First-principles data

At the harmonic transition-state theory on r2SCAN+rVV10//rev-vdW-DF2 level, the reaction SiHBr* → SiBr* + H* on Si/Ti-terminated C54-TiSi2(131) (axes a < b < c) (remark: the same calculation in rev-vdW-DF2 missed its lab check on barriers; further bonds break past the saddle) shows a log₁₀ of the forward rate constant k$_{f}$ (s⁻¹) at 200 °C of 3.2, a log₁₀ of the forward rate constant k$_{f}$ (s⁻¹) at 300 °C of 5.1 and a log₁₀ of the forward rate constant k$_{f}$ (s⁻¹) at 400 °C of 6.4.

According to harmonic transition-state theory on RPBE//rev-vdW-DF2, the reaction MoO2Br2* → MoO2Br* + Br* on Mo(110) precovered with 5.3 Br per nm² (1.12 nm² cell) (remark: the layer rearranges into a higher form than its reference, and a lower one may exist; the barrier may be too high, as the path starts above the reactants' lowest state; may be too fast, as any rise to the separated fragments isn't counted) has a log₁₀ of the forward rate constant k$_{f}$ (s⁻¹) at 200 °C of 9.9, a log₁₀ of the forward rate constant k$_{f}$ (s⁻¹) at 300 °C of 10.4 and a log₁₀ of the forward rate constant k$_{f}$ (s⁻¹) at 400 °C of 10.7.